{"formula": "γ-copper monobromide", "xc": "rev-vdW-DF2", "energy of a P4/nmm structure above this one [eV/atom]": 0.008}